According to transition-state theory on r2SCAN+rVV10, one Ar atom on a free-standing trigonal-prismatic (1H) MoS2 monolayer with one missing S in each face at the closest possible spacing (remark: not checked against measurements; bonds of the sheet break open; new bonds form within the sheet; rough, by a factor of ten or more; no tunnelling) has a log10 of the number of permeation-barrier crossings per pore per second from feed gas at 1 bar and 25 °C of -100.0, a common logarithm of the kinetic prefactor in s⁻¹ for transmission through one opening from gas at 1 bar and 25 °C of 5.5, a log10 of the number of permeation-barrier crossings per pore per second from feed gas at 1 bar and 400 °C of -41.0 and a common logarithm of the kinetic prefactor in s⁻¹ for transmission through one opening from gas at 1 bar and 400 °C of 5.7. According to r²SCAN, interstitial H near the interface of HfO2 on In-terminated InP(001) (0.5 Å into the amorphous HfO2 from interface 2, the lower cation-terminated (001) face of InP against HfO2, bonded to 1 H at charge +1, bonded to 1 Hf + 1 In at charge -1, Fermi level at the VBM of InP, against H2 molecules) (remark: one site in one model; not checked against measurements) has a formation energy for a defect charge of -1 of 1.64 eV. At the PBEsol on HSE06 geometries level, O on As's site next to interstitial H in zinc-blende GaAs [F-43m] (charge +1, spin 1/2, about Cs symmetry) (remark: this charge is never the stable one) shows a N↑ − N↓ summed over all As atoms of 0.29 electrons, a N↑ − N↓ summed over all Ga atoms of 0.46 electrons, a N↑ − N↓ summed over all H atoms of 0.20 electrons and a N↑ − N↓ summed over all O atoms of 0.05 electrons. At the RPBE//r2SCAN+rVV10 level, the etch step CF3I(g) → CF3 (on 1 Al and 1 O) + I (on 2 Al) (CF3I breaking its C-I bond) on α-Al2O3 (1-102) surface without adsorbates (simulation cell of 1.22 nm²) (remark: not checked against measurements) shows an adsorption energy of the pre-reaction complex (negative if exothermic) of 0.20 eV and a reaction energy ΔEr (product relative to isolated reactants) of -0.74 eV. At the HSE level, a Na–Ga defect pair (Na_i–Ga_Si) in alpha-quartz SiO2 [P3_221] (charge +1, spin 1/2, about C1 symmetry, nucleus: O with 1 Si at 1.60 Å and 1 Ga at 1.78 Å, 2.73 Å from the atom with the most spin) (remark: HSE06, which gave the structure, may spread the hole too far) shows an oxygen-17 hyperfine interaction tensor eigenvalue closest to zero of 8.07 MHz, an intermediate-magnitude principal value of the ¹⁷O hyperfine tensor of 8.41 MHz, a principal component of A(¹⁷O) with the largest absolute value of -36.0 MHz and a core-polarization contribution to the ¹⁷O isotropic hyperfine coupling constant of 12.2 MHz. At the PBEsol ΔSCF on r2SCAN+rVV10 geometries level, a Cl atom (bonded to Hf, and to Hf of the surface; accepting an H bond from N; one of 2 alike) of intact adsorbed HfCl4 on aminated (001) surface of monoclinic HfO2 with 3.8 bridging NH2 and 3.8 bridging OH groups per nm² (surface concentration Γ = 0.95 nm⁻²) (remark: its lab check passed, but had no case like this; the surface is metastable, as it has a lower form) shows a Cl 2p3/2 core ionization energy (relative to the vacuum level of the surface with no adsorbate, calibrated using one experimental peak) of 203.14 eV. According to r²SCAN, an H atom (neighbours Zn at 1.69 Å (which has 3 O), Zn at 1.81 Å (3 O), Zn at 1.84 Å (3 O); nearest O at 2.67 and 2.75 Å) at an O vacancy holding one H (charge +1; as H on metal; the missing O was bonded to 1 In and 3 Zn; nearest metals Zn at 1.8 Å, Zn at 1.8 Å, Zn at 2.0 Å, In at 2.4 Å and Ga at 3.6 Å) in amorphous multicomponent oxide with In, Ga and Zn cations in a mole ratio of 1:1:4 (remark: such values missed their lab check, which had only other elements; a learned potential made the glass; the sign means little, as η is near 1) has a ²H quadrupolar coupling constant (C_Q) of 0.043 MHz and an electric-field-gradient (EFG) asymmetry η of 0.99. According to HSE06 ΔSCF on r2SCAN+rVV10 geometries, a C atom (bonded to H, N and 2 C; one of 2 alike) of intact adsorbed SiH3(NiPr2) on clean anatase TiO2(101) (surface concentration Γ = 0.86 nm⁻²) (remark: not checked against measurements) has a core-level C 1s binding-energy shift (relative to C bonded to H, N and 2 C in gaseous SiH3(NiPr2)) of -0.25 eV. According to r2SCAN+rVV10, a shorted capacitor of polar (Pca21) Hf0.5Zr0.5O2 (001) between Ti-ended TiN(111) electrodes (8 cation planes thick, ordered alloy, rock-salt TiN strained to fit the film, single domain, polarization counted from cubic fluorite, with Al in place of all the outermost cations and 1/2 O removed for each outermost cation at its top interface, at the top electrode) (remark: this method missed its lab check; an interface reacted; includes any change in the interface's bonding) has a change in electron Schottky barrier height on polarization reversal (P away from minus toward the electrode) of 0.96 eV and an eff. screening length of 0.095 Å. At the DD-PBE0 on HSE06 geometries level, a Mn substitutional on Sn in rutile SnO2 [P4_2/mnm] (charge +1, spin 2, about C2v symmetry, nucleus: O with 1 Mn at 1.85 Å and 2 Sn at 2.11 Å, 1.85 Å from the atom with the most spin) shows a ¹⁷O Fermi contact term of 2.44 MHz, a ¹⁷O dipolar hyperfine coupling T (A∥ = a_iso + 2T) of 3.78 MHz, an eQV_zz/h at the ¹⁷O nucleus of 7.29 MHz and a net spin within the atom's Voronoi cell of -0.005 electrons. According to one-shot HSE06 on r2SCAN+rVV10 orbitals and geometries, an unsupported 8-cation-layer (101) slab cleaved from ferroelectric o-Hf0.5Zr0.5O2 (Pca21) (1:1 replacement of O with NH on both faces, 3 per face per 37 Å² cell, Hf and Zr occupying alternate planes, polar along c) (remark: not checked against measurements; includes the effect of the field from its faces' net charge; it may have no barrier to the lower form; only metastable) has a surface excess energy per unit area, averaged over the top and bottom surfaces and referenced to the crystal and free NH3 and H2O at 0 K of 2.930 J/m2. At the HSE06 ΔSCF level, an added Cl atom (bonded to 1 Si at 2.01 Å; 5.5 Å into the amorphous SiO2 from the interface at the Si face (0001) of 4H-SiC) at a Si dangling bond (backed by three O) with added Cl (charge 0; 5.0 Å into the amorphous SiO2 from the interface at the Si face (0001) of 4H-SiC) in a stack of SiO2/4H-SiC (polar faces) (remark: atoms' shifts narrowly missed their lab check; one small model of the interface) shows a Cl 2p3/2 CEBE (zero at EV of 4H-SiC, scale calibrated to one measured line) of 198.02 eV. According to ωB97M-V/SMD//B3LYP-D4 with no outer waters, [Ce(H2O)8]³⁺ + NO3⁻ ⇌ [Ce(NO3)(H2O)7]²⁺ + H2O in water (ligand, in any protonation state: nitrate) (remark: this method missed its lab check; the method's mean absolute error on like measurements is 9.3 log units) has a log10 of the complex formation constant at 25 °C of 3.3 and a ΔG°_rxn(25 °C) of -18.9 kJ mol⁻¹. According to LAK on r2SCAN geometries, an H on metal at an O vacancy holding two H (charge 0) in amorphous In-Ga-O with In:Ga = 2:1 (remark: such values missed their lab check, which had only other elements; a learned potential made the glass; some sites aren't minima in HSE06; some sites include a lasting rearrangement of the glass) has a ²H C_Q magnitude (mean of 16 sites) of 0.061 MHz, a ²H C_Q magnitude (min. of 16 sites) of 0.031 MHz, a maximum magnitude of the ²H quadrupolar coupling constant C_Q over 16 sites of 0.093 MHz, a 1σ variation over 16 sites in the unsigned ²H NMR quadrupolar coupling C_Q of 0.020 MHz, a magnitude of the ²H quadrupole coupling constant C_Q (e²qQ/h), mean of 5 sites bonded to 2 In of 0.044 MHz and an average absolute quadrupolar coupling constant C_Q of H-2, 8 sites bonded to 1 In and 1 Ga of 0.073 MHz. According to RPBE//rev-vdW-DF2, the reaction 2 Ni(iPr-dad)2(g) + SiHCl3(g) + 13 H2(g) → Ni2Si(s) + 16 C2H4(g) + 3 HCl(g) + 8 NH3(g) (iPr-dad: 1,4-diisopropyl-1,4-diazabutadiene) (remark: this method missed its lab check, putting depositions too far uphill) has an electronic energy change of the reaction, ΔE of 0.40 eV, a ΔG_rxn (200 °C, each gas at 1 bar) of -9.33 eV, a ΔG_rxn (300 °C, each gas at 1 bar) of -11.52 eV and a ΔG_rxn (400 °C, each gas at 1 bar) of -13.64 eV. According to binary-encounter-Bethe (BEB) theory on G0W0 levels//ωB97X-D3(BJ), gaseous SnMe3(GeH3) (name: (germyl)trimethyltin) (remark: not checked against measurements) has a total electron impact ionisation cross-section at 10 eV of 0.125 Å², a total electron impact ionisation cross-section at 12 eV of 1.09 Å², a total electron impact ionisation cross-section at 15 eV of 3.61 Å², a total electron impact ionisation cross-section at 20 eV of 8.55 Å², a total electron impact ionisation cross-section at 30 eV of 14.8 Å² and a total electron impact ionisation cross-section at 50 eV of 18.9 Å².